Simulation summary

Q: What does r2SCAN+rVV10 give for the etch step (*Si)2(*SiF)SiF + HF(g) → (*Si)2SiF2 + *SiHF (HF breaking the Si-Si dimer bond; biaxially strained by +2%) on fluorine-passivated Si(100)-2×1 surface with one fluorine atom on each dimer atom (in-plane cell area of 1.23 nm²) (remark: this method missed its lab check on barriers)?
A: The energy barrier from the adsorbed reactants to the transition state is 1.54 eV.

Task: estimate the r2SCAN+rVV10 result for the reaction O-La(iPrCp)2* + H2O → O-La(iPrCp)(OH)* + iPrCpH (co-reactant's ligand exchange; following O-H* + La(iPrCp)3 → O-La(iPrCp)2* + iPrCpH; the grafted La is bonded to one O and two OH of the surface) on hydroxylated hexagonal La2O3(0001) surface with 10.0 OH/nm² (surface supercell of 1.20 nm²) (remark: this method missed its lab check on barriers; the barrier may be largely the molecule's release from another site).
Answer: activation barrier from the adsorbed state 0.79 eV, apparent activation energy (TS relative to the separated reactants) -0.01 eV and reverse activation energy from the adsorbed products 0.14 eV

Task: estimate the rev-vdW-DF2//r2SCAN+rVV10 result for the ligand transfer O* + GeF4 → O-GeF3* + F*, which hands F to a top Si atom (originally bonded to 4 O) on amorphous SiO2 with a free OH coverage of 1.4 per nm² (cell area 1.45 nm²) (remark: not checked against measurements; a higher saddle may lie on the way; one patch of a glass that a learned potential made; the saddle covers only a later part of the step; the site is in a strained three-membered ring; the surface is metastable, as it has a lower form).
Answer: intrinsic activation energy (relative to the adsorbed reactant) 0.51 eV, energy of the transition state relative to the isolated reactants 0.10 eV and highest overall barrier between any state and a later state on the energy profile 0.51 eV

Task: estimate the ωB97M-V//r2SCAN+rVV10 result for the reaction O-H* + Ta(NtBu)(NEt2)3 → O-Ta(NtBu)(NEt2)2* + HNEt2 (first ligand exchange) on hydroxylated (0001) surface of α-Al2O3 with a bridging OH density of 15.3 nm⁻² (surface supercell of 1.37 nm²) (remark: r2SCAN+rVV10 missed its lab check on barriers).
Answer: energy barrier from a local minimum to a saddle point, largest along the path 1.05 eV, apparent activation energy (TS relative to the separated reactants) -0.33 eV and reverse reaction barrier measured from an intermediate 0.25 eV

Q: What does rev-vdW-DF2 on r2SCAN+rVV10 geometries give for the reaction Si-Si + HCl → Si-Cl + H-Si of one molecule with one Si-Si bond in amorphous hydrogenated silicon with 10 at.% hydrogen content (simulated as H12Si108) (bond with the minimum transition-state energy among those sampled) (remark: barely checked against measurements; a learned potential made the glass; probably about 0.2 eV too low, to judge by coupled cluster on molecules; the molecule may have easier ways to react; the attacked bond doesn't fully break)?
A: The reaction barrier measured from the molecule's most stable state beside the bond is 0.07 eV.

Task: estimate the rev-vdW-DF2//r2SCAN+rVV10 result for the reaction GeH4(g) + NH2* → NH(GeH3)* + H2(g) (exchange with a surface group; the two bonds swap partners) at a surface Ga atom on otherwise bare GaN(10-10) (H adsorbed on a neighbouring N atom, 1.32 nm² slab cell) (remark: not checked against measurements).
Answer: activation barrier relative to an intermediate 0.94 eV, apparent activation energy (TS relative to the separated reactants) -0.03 eV and reverse reaction barrier measured from an intermediate 0.84 eV

Q: What does HSE06-D3(BJ)//r2SCAN+rVV10 give for the reaction H2O(g) + H* → OH* + H2(g) (exchange with a surface group; the molecule's H atom bonds to the surface group's H atom, and the rest of the molecule stays on the surface) at a surface In atom on otherwise clean InN(10-10) (1.61 nm² cell) (remark: not checked against measurements)?
A: The activation barrier from the adsorbed state is 0.98 eV, the apparent activation energy (TS relative to the separated reactants) is 0.11 eV and the reverse activation energy from the adsorbed products is 0.36 eV.

Task: estimate the HSE06-D3(BJ)//r2SCAN+rVV10 result for the reaction Ti(NMe2)3* → Ti(NMe2)2* + NMe2* (further dissociation; following Ti(NMe2)4 → Ti(NMe2)3* + NMe2*; the grafted Ti is bonded to one Ge of the surface) on bare Ge(100), with buckled dimers (p(2×2)) (surface supercell of 1.28 nm²) (remark: not checked against measurements; the reference surface isn't in its lowest form).
Answer: energy barrier 3.25 eV and backward reaction barrier 0.13 eV

Task: estimate the HSE06-D3(BJ)//r2SCAN+rVV10 result for the ligand transfer O* + BF3 → O-BF2* + F*, which hands F to a top Zn atom (originally bonded to 3 O) on bare wurtzite ZnO(10-10) (1.34 nm² cell) (remark: not checked against measurements; a higher saddle may lie on the way).
Answer: intrinsic activation energy (relative to the adsorbed reactant) 0.58 eV

Q: What does rev-vdW-DF2//r2SCAN+rVV10 give for the reaction N-H* + W(NtBu)2(NMe2)2 → N-W(NtBu)(NHtBu)(NMe2)2* (addition across a double bond) on (0001) face of β-Si3N4 bearing 6.0 NH2 and 6.0 NH per 100 Å² (simulation cell of area 1.50 nm²) (remark: not checked against measurements)?
A: The Ea (from the adsorbed state) is 1.90 eV, the ΔE‡ relative to separated reactants is 1.19 eV, the ΔE‡_rev is 0.99 eV and the overall barrier height, max(Ej − Ei) over all states i and later states j is 1.90 eV.

Q: What does RPBE//r2SCAN+rVV10 give for the reaction Zn(CH3)2(g) → ZnCH3* + CH3* (dissociative adsorption) at two atoms of one trimer (bare As and bare As) on clean GaAs(111)B-2×2 (1.66 nm² cell) (remark: r2SCAN+rVV10 missed its lab check on barriers)?
A: The activation barrier from the adsorbed state is 1.12 eV, the apparent activation energy (TS relative to the separated reactants) is 1.61 eV, the backward reaction barrier is 1.48 eV and the energetic span δE, max(Ej − Ei) with state j after state i is 1.61 eV.

Q: What does ωB97M-V//r2SCAN+rVV10 with a CCSD(T) cluster correction give for the reaction PH3(g) + Cl* → PH2* + HCl(g) (exchange with a surface group; the two bonds swap partners) at a surface Sn atom next to Ge on chlorine-covered germanium (001) 2×1 surface (surface supercell of 2.56 nm²) (remark: not checked against measurements)?
A: The activation barrier from the adsorbed state is 0.82 eV, the apparent activation energy (TS relative to the separated reactants) is 0.61 eV, the reverse activation energy from the adsorbed products is 0.62 eV and the energetic span of the reaction path, desorption included (largest rise from any state to a later one) is 0.82 eV.